transition-state theory on ωB97M-V//r2SCAN+rVV10 run on OH/NH-covered β-Si₃N₄(0001), with 6.0 OH nm⁻² and 6.0 NH nm⁻², reaction O-H* + HfCp(OMe)3 → O-Hf(C5H5)(OMe)2* + MeOH (HfCp(OMe)3 = (cyclopentadienyl)trimethoxohafnium), 1.50 nm² cell, gas at 10 Pa (remark: r2SCAN+rVV10 missed its lab check on sticking probabilities; the slab has a lower form) finished: log10 of the net rate per site in s⁻¹, ignoring competing reactions (150 °C) = 4.1, log10 of the net rate per site in s⁻¹, ignoring competing reactions (250 °C) = 4.0, log10 of the net rate per site in s⁻¹, ignoring competing reactions (350 °C) = 3.1, log10 of the net rate per site in s⁻¹, ignoring competing reactions (450 °C) = 2.1